DFT results

1. IrCuAl2, (110) film, about 8 Å thick, with Pt for the outermost Al: DFT-PBEsol calculated band gap 0.00 eV
2. B1 zirconium monocarbide, P dopant on a C site (P_C), 1 out of 16: DFT-PBE near-Fermi-level density of states (DOS, window half-width ≈ 0.4 eV) 0.175 states/eV per atom
3. ScGe2SbTe5 [P3m1, No. 156], neutral Sc-on-Sb antisite (Sc_Sb), 36-site supercell: rev-vdW-DF2 average outward movement of the atoms coordinating the defect site -0.144 Å, max. displacement of host atoms 0.266 Å
4. BiSbTe3 [P21/m]: PBE+D3(BJ) V/N 33.0 Å³ per atom
5. Ti2GeO6 [C222, No. 21]: DFT-PBE calculated density 2.536 g/cc, average nearest-neighbor distance ⟨dNN⟩ 1.784 Å, lattice parameter along the a axis 5.703 Å, b-axis lattice constant 9.759 Å, cell parameter along the c axis 6.221 Å, average distance from Ti to its 4 nearest neighbors 1.818 Å
6. LuThAl6 [P-6m2], (11-20) surface, 9.4 Å film: r²SCAN+D3(BJ)-ATM near-Fermi-level density of states (DOS, window half-width ≈ 0.2 eV) 0.486 states/eV per atom
7. ordered Hf0.5Ti0.5O2 [I-4m2, No. 119], (100) facet, film thickness 3.9 Å: PBEsol+U calculated band gap 3.82 eV; vs lab value: Hf0.5Ti0.5O2 (orthorhombic, Pbcn): optical gap = 3.42 eV (film, annealed, indirect allowed transition, XPS Hf:Ti 0.38:0.62, optical absorption)
8. Li4C2SO5 [C2]: MACE-MPA-0 (machine-learned potential) V/N 11.3 Å³ per atom
9. In3P2As [Imm2, No. 44], (010) facet, film thickness 6.3 Å: DFT (LDA) (remark: doubtful: it includes the strain energy of another functional's geometry) specific surface energy 0.80 J/m2
10. HfTi3N4 [P4/mmm]: PET-OMAD-S (machine-learned potential) ΔHf -1.94 eV atom⁻¹
11. ordered Hf0.5Zr0.5PCl [Pm, No. 6], two-dimensional crystal, 1 monolayer: DFT (LDA) (remark: doubtful) hole effective mass mh* harmonically averaged over directions 1.479 m0
12. Li2O [Fm-3m], (111) surface, 10.5 Å film: MS2 E_vac − E_CBM 0.85 eV
13. β-manganese dioxide [P42/mnm, No. 136], (001) facet, film thickness 4.3 Å: SevenNet-0 (machine-learned potential) (remark: not the ground state) specific surface energy 1.77 J/m2
14. ordered Ba0.75Sr0.25CoO3 [Pm, No. 6]: DFT-r2SCAN near-Fermi-level density of states (DOS, window half-width ≈ 0.4 eV) 0.371 states/eV per atom, spin polarization around the Fermi energy -93.62 %, maximum local spin moment 0.816 Bohr magnetons
15. LiAuI4 [P21/c], sheet, 2 layers: PBE+D3(BJ) calculated band gap 0.65 eV
16. ordered BeBr0.5Cl1.5 [Cm, No. 8]: rev-vdW-DF2 average electron effective mass 0.41 m0
17. ruthenium diboride (RuB2) [Pmmn, No. 59], neutral B vacancy (V_B), 24-site supercell: r²SCAN+rVV10 near-Fermi-level density of states (DOS, window half-width ≈ 0.4 eV) 0.197 states/eV per atom
18. ordered Sn0.25Ge0.75Te0.125S0.125Se0.75 [Cm, No. 8]: DFT-r2SCAN (remark: doubtful: it includes the strain energy of another functional's geometry) ΔHf -0.22 eV atom⁻¹
19. Al2B12CN13 [P1, No. 1], near configuration: DFT (LDA) (remark: doubtful: it includes the strain energy of another functional's geometry) defect–defect interaction energy (negative if attractive) -1.411 eV
20. Ti2Cd [I4/mmm, No. 139]: DFT-PBE near-Fermi-level density of states (DOS, window half-width ≈ 0.4 eV) 0.791 states/eV per atom
21. Sn2CGe [R3m, No. 160]: DFT-PBE near-Fermi-level density of states (DOS, window half-width ≈ 0.2 eV) 0.180 states/eV per atom, average Fermi velocity 4.428 10⁵ m/s
22. Zr6CN3 [R3, No. 146], F dopant on a N site (F_N) (site 1 of 3), 1 out of 9: DFT-PBE substitution energy -0.36 eV
23. ordered CdS0.6Te0.4 [I-4m2, No. 119]: PET-OMat-S (machine-learned potential) Hill shear modulus 15.48 GPa, E_Hill 41.59 GPa, elastic stiffness constant C11 71.04 GPa, elastic stiffness constant C12 25.06 GPa, elastic stiffness constant C13 38.11 GPa, elastic stiffness constant C33 54.28 GPa
24. ordered Hf0.75Ti0.25S2 [P2/m, No. 10], two-dimensional crystal, thickness of 2 layers: rev-vdW-DF2 E_vac − E_CBM 5.80 eV
25. Ba3Al3SiGe2 [R32, No. 155]: r²SCAN+rVV10 near-Fermi-level density of states (DOS, window half-width ≈ 0.4 eV) 0.485 states/eV per atom
26. InGaO3 [R-3, No. 148], Sn dopant on a Ga site (Sn_Ga), 1 out of 8: MACE-MPA-0 (machine-learned potential) substitution energy 0.75 eV
27. ordered Ge0.75Si0.25O2 [C2/m, No. 12]: DFT-r2SCAN lattice parameter along the a axis 8.695 Å, b-axis lattice constant 5.644 Å, cell parameter along the c axis 4.357 Å
28. AgCrTe2 [P-3m1], (11-20) surface, 6.3 Å film: AM05 E_vac − EF 4.69 eV
29. LaYC2I2 [Cm, No. 8]: WC calculated band gap 0.00 eV
30. thallous iodide (TlI) [Fm-3m, No. 225], neutral Tl vacancy (V_Tl), 32-site supercell, μ_I at the I-rich limit: DFT-PBE E_f 0.14 eV
31. PdNb2Se3S3, two-dimensional crystal: DFT-r2SCAN calculated band gap 0.00 eV
32. In5AlAs2P4 [Pmm2, No. 25]: DFT-r2SCAN V/N 25.6 Å³ per atom